Simulation summary

formula  symmetry  functional  result  experimental value
GaNb3Si  Cmmm, #65  phonons alone in r2SCAN, at 300 K  mean free path of electrons at 300 K in r2SCAN, with any correction for spin-orbit coupling 7.3 nm; phonon-limited resistivity at 300 K in r2SCAN, with any correction for spin-orbit coupling 35.17 μΩ cm  -
Zr5Tm  P-62m, #189  phonons alone in r2SCAN, at 300 K  mean free path of electrons at 300 K in r2SCAN, with any correction for spin-orbit coupling 5.0 nm; phonon-limited resistivity at 300 K in r2SCAN, with any correction for spin-orbit coupling 49.75 μΩ cm  -
Ga2V5C3  R-3m, #166  phonons alone in r2SCAN, at 300 K  mean free path of electrons at 300 K in r2SCAN, with any correction for spin-orbit coupling 6.7 nm; phonon-limited resistivity at 300 K 22.83 μΩ cm  -
rock salt TaC  -  the Boltzmann equation for a metal (on r2SCAN's electron-phonon coupling, with PBEsol's spin-orbit correction)  mean free path of electrons at 300 K in r2SCAN, with any correction for spin-orbit coupling 3.6 nm; phonon-limited resistivity at 300 K 19.83 μΩ cm; resistivity at 300 K of a square wire 8 nm wide in r2SCAN, with any correction for spin-orbit coupling 24.4 μΩ cm; Drude lifetime of the electrons at 300 K in r2SCAN, with any correction for spin-orbit coupling 3.5 fs; ratio of the highest to the lowest resistivity by direction in r2SCAN, with any correction for spin-orbit coupling 1.00; phonon-limited resistivity at 300 K along the best direction in r2SCAN, with any correction for spin-orbit coupling 19.83 μΩ cm  resistivity = 25 μΩ cm (298 K)
Ni2ScGe  P63/mmc, #194  phonons alone in r2SCAN, at 300 K  mean free path of electrons at 300 K in r2SCAN, with any correction for spin-orbit coupling 8.3 nm; phonon-limited resistivity at 300 K 15.19 μΩ cm  -
Cu10YBa  Pmmm, #47  phonons alone in r2SCAN, at 300 K  mean free path of electrons at 300 K in r2SCAN, with any correction for spin-orbit coupling 8.2 nm; phonon-limited resistivity at 300 K in r2SCAN, with any correction for spin-orbit coupling 17.79 μΩ cm  -
NbThSi3  P63/mmc, #194  the Boltzmann equation for a metal (on r2SCAN's electron-phonon coupling, with PBEsol's spin-orbit correction)  mean free path of electrons at 300 K in r2SCAN, with any correction for spin-orbit coupling 9.4 nm; phonon-limited resistivity at 300 K 30.27 μΩ cm; resistivity at 300 K of a square wire 8 nm wide in r2SCAN, with any correction for spin-orbit coupling 31.5 μΩ cm; Drude lifetime of the electrons at 300 K in r2SCAN, with any correction for spin-orbit coupling 16.7 fs; ratio of the highest to the lowest resistivity by direction in r2SCAN, with any correction for spin-orbit coupling 1.96; phonon-limited resistivity at 300 K along the best direction in r2SCAN, with any correction for spin-orbit coupling 20.41 μΩ cm  -
LiMg3Cu8  R3m  phonons alone in r2SCAN, at 300 K  mean free path of electrons at 300 K in r2SCAN, with any correction for spin-orbit coupling 16.0 nm; phonon-limited resistivity at 300 K in r2SCAN, with any correction for spin-orbit coupling 8.04 μΩ cm  -